DFT results

[a learned potential, in random cells that it relaxed and DFT didn't] YBiTe (space group P4/nmm, tetragonal), pair: Bi Te: ordering energy by a learned potential, in cells that it relaxed and DFT didn't = 184 meV per atom
[a learned potential, in random cells that it relaxed and DFT didn't] Ir4Si3As (space group Pm), pair: As Si: ordering energy by a learned potential, in cells that it relaxed and DFT didn't = -2 meV per atom
[a learned potential, in random cells that it relaxed and DFT didn't] CuPd3O4 (space group Pmna), pair: Cu Pd: ordering energy by a learned potential, in cells that it relaxed and DFT didn't = 10 meV per atom
[a learned potential, in random cells that it relaxed and DFT didn't] Sr2YN2 (space group P-3m1, trigonal), pair: Sr Y: ordering energy by a learned potential, in cells that it relaxed and DFT didn't = 84 meV per atom
[a learned potential, in random cells that it relaxed and DFT didn't] magnesium tin nitride (space group R-3m, rhombohedral), pair: Mg Sn: ordering energy by a learned potential, in cells that it relaxed and DFT didn't = 61 meV per atom
[a learned potential, in random cells that it relaxed and DFT didn't] Li2PdAg2 (space group R-3m), pair: Ag Pd: ordering energy by a learned potential, in cells that it relaxed and DFT didn't = 19 meV per atom